crystal & space group & case & functional & electrons' deformation potential [eV] \\
\hline
Lu$_{2}$Al$_{3}$C$_{3}$N & P6$_{3}$/mmc, #194 & temperature: 900, bands: hse06, carriers: electrons, doping: 19 & strained cells' levels (r²SCAN, without spin-orbit coupling) & 4.6 \\
Sn$_{2}$SbTe$_{2}$ & R3m, #160 & temperature: 300, bands: hse06, carriers: electrons, doping: 19 & strained cells' levels (r²SCAN, without spin-orbit coupling) & 2.8 \\
Sr$_{2}$HgSn & Fm$\bar{3}$m, #225 & temperature: 600, bands: hse06, carriers: electrons, doping: 19 & strained cells' levels (r²SCAN, without spin-orbit coupling) & 1.7 \\
Sc4C3 & I-43d & - & strained cells' levels (r²SCAN, without spin-orbit coupling) & 3.6 \\
Mg$_{3}$CdSb$_{8}$ & C222, #21 & temperature: 600, bands: hse06, carriers: electrons, doping: 19 & strained cells' levels (r²SCAN, without spin-orbit coupling) & 2.1 \\
K4ZnGa12P10 & I-43m & temperature: 900, bands: hse06, carriers: electrons, doping: 19 & strained cells' levels (r²SCAN, without spin-orbit coupling) & 1.7 \\
HgAsP & P4$_{1}$2$_{1}$2, #92 & temperature: 600, bands: hse06, carriers: electrons, doping: 19 & strained cells' levels (r²SCAN, without spin-orbit coupling) & 5.5 \\
Pb$_{7}$Bi$_{4}$Se$_{13}$ & C2/m, #12 & - & strained cells' levels (r²SCAN, without spin-orbit coupling) & 3.6 \\
CdSb$_{2}$ & Pna2$_{1}$, #33 & temperature: 900, bands: hse06, carriers: electrons, doping: 19 & strained cells' levels (r²SCAN, without spin-orbit coupling) & 1.5 \\
Tl$_{2}$ZnSiTe$_{4}$ & I$\bar{4}$2m, #121 & temperature: 600, bands: hse06, carriers: electrons, doping: 19 & strained cells' levels (r²SCAN, without spin-orbit coupling) & 3.6 \\
NiAs-type MgPo & P6$_{3}$/mmc, #194 & - & strained cells' levels (r²SCAN, without spin-orbit coupling) & 3.6 \\
Te$_{5}$S & C2, #5 & temperature: 300, bands: hse06, carriers: electrons, doping: 19 & strained cells' levels (r²SCAN, without spin-orbit coupling) & 2.5 \\
SnGeTe$_{2}$ & R3m, #160 & temperature: 600, bands: hse06, carriers: electrons, doping: 19 & strained cells' levels (r²SCAN, without spin-orbit coupling) & 2.5 \\
stannite Cu$_{2}$HgSiTe$_{4}$ & - & temperature: 600, bands: hse06, carriers: electrons, doping: 19 & strained cells' levels (r²SCAN, without spin-orbit coupling) & 4.4 \\
Zn$_{2}$BiSb$_{3}$ & P4$_{1}$, #76 & temperature: 600, bands: hse06, carriers: electrons, doping: 19 & strained cells' levels (r²SCAN, without spin-orbit coupling) & 1.5 \\
In$_{4}$SnTe$_{4}$ & I$\bar{4}$, #82 & temperature: 600, bands: hse06, carriers: electrons, doping: 19 & strained cells' levels (r²SCAN, without spin-orbit coupling) & 3.6 \\
LaSc$_{3}$Te$_{6}$ & C2/m, #12 & temperature: 900, bands: hse06, carriers: electrons, doping: 19 & strained cells' levels (r²SCAN, without spin-orbit coupling) & 2.5 \\
ZnGaSbTe & Pmc2$_{1}$, #26 & temperature: 600, bands: hse06, carriers: electrons, doping: 19 & strained cells' levels (r²SCAN, without spin-orbit coupling) & 4.4 \\
As$_{2}$Te$_{2}$Se & P2$_{1}$, #4 & temperature: 600, bands: hse06, carriers: electrons, doping: 19 & strained cells' levels (r²SCAN, without spin-orbit coupling) & 1.2 \\
Bi$_{4}$Te$_{5}$S & R$\bar{3}$m, #166 & temperature: 300, bands: hse06, carriers: electrons, doping: 19 & strained cells' levels (r²SCAN, without spin-orbit coupling) & 4.6 \\
ZnSb2 & P41212 & temperature: 600, bands: hse06, carriers: electrons, doping: 19 & strained cells' levels (r²SCAN, without spin-orbit coupling) & 1.6 \\
Pb2Ce2N2Se3 & R-3m & temperature: 600, bands: hse06, carriers: electrons, doping: 19 & strained cells' levels (r²SCAN, without spin-orbit coupling) & 1.7 \\
CaCo$_{4}$Sn$_{2}$Sb$_{10}$ & P1, #1 & temperature: 300, bands: hse06, carriers: electrons, doping: 19 & strained cells' levels (r²SCAN, without spin-orbit coupling) & 1.6 \\
CdZnGe$_{2}$O$_{6}$ & R3, #146 & temperature: 300, bands: hse06, carriers: electrons, doping: 19 & strained cells' levels (r²SCAN, without spin-orbit coupling) & 11.1 \\